Calculated properties

[r2SCAN+rVV10] Al at the coincidence interface of Cu(111) with two sheets of 2H-MoS2, substituting for Cu 3.1 Å from the interface plane, one solute atom per 1.04 nm², matched at 19:12 surface cells, rotated by 6.6°, MoS2 strained by -0.2% and -0.2% (remark: not checked against measurements; an idealized interface, with no sites tried inside the MoS2): segregation energy from a substitutional site in bulk Cu (negative if bound) = 0.06 eV
[r2SCAN] Sc solute at the CSL-matched Cu(111)‖Ru(0001) interface, areal solute density 1/0.72 nm⁻², commensurate 13:12 surface cells, θ = 16.1°, ε(Ru) = -2.7%, -2.7% (remark: not checked against measurements; an idealized interface, with no sites tried inside the Ru): segregation energy from a substitutional site in bulk Cu (negative if bound) (most stable site) = -0.70 eV
[r2SCAN] Re segregated at the Σ5 (310)[001] symmetric tilt grain boundary in fcc Cu, solute on the Cu site 1.6 Å away from the interface plane, boundary area of 0.81 nm² per solute atom (remark: this method missed its lab check): segregation energy from a substitutional site in bulk Cu (negative if bound) = -0.09 eV
[RPBE] F at the Cu/TiN coincidence phase boundary with (111) planes facing each other and Ti-terminated TiN, interfacial solute density of one atom per 0.66 nm², 4:3 surface cells in coincidence at 30°, TiN side strained by -2.4% and -2.4% (remark: not checked against measurements; an idealized interface, with no sites tried inside the TiN): segregation energy from a substitutional site in bulk Cu (negative if bound) (most stable site) = -1.45 eV
[r2SCAN] Bi at the Ta-terminated Cu(111)/B1-TaN(111) coincidence interface, substitution at the most compressed Cu site, coverage one solute per 0.72 nm², 13 and 9 surface cells matched, relative rotation 13.9°, TaN strained -2.3% and -2.3% (remark: not checked against measurements; an idealized interface, with no sites tried inside the TaN; the partner has distorted): segregation energy from a substitutional site in bulk Cu (negative if bound) = 0.79 eV
[r2SCAN] Pt at the coincidence interface of Cu(111) with O-terminated α-quartz SiO2(0001), substituting on the most open Cu site, one solute atom per 0.66 nm², matched at 4:1 surface cells, rotated by 0°, SiO2 strained by 2.8% and 2.8% (remark: not checked against measurements; an idealized interface, with no sites tried inside the SiO2): segregation energy from a substitutional site in bulk Cu (negative if bound) = 1.57 eV